Computed values

MACE-MPA-0 (machine-learned potential) gives KHTeO3 [P-1] (remark: without LO-TO splitting) a highest Γ-point phonon frequency of 2947 1/cm.

PET-OMat-S (machine-learned potential) gives AlB2-type chromium diboride ((0001) plane strained biaxially by +3%, remaining dimensions unchanged) (remark: without LO-TO splitting) a highest Γ-point phonon frequency of 797 1/cm.

PET-MAD-S 1.6 (machine-learned potential) predicts that ScTi5N6 [C2/m] (remark: without LO-TO splitting) has a highest Γ-point phonon frequency of 592 1/cm.

SevenNet-l3i5 (machine-learned potential) predicts that PbCd2ZnSe4 [Pm] (remark: without LO-TO splitting) has a highest Γ-point phonon frequency of 188 1/cm.